{"compound": "AuScF4", "space_group": "Cmmm", "method": "PET-MAD-S 1.6+D3(BJ) (machine-learned potential)", "average volume per atom [Å^3/atom]": 15.8}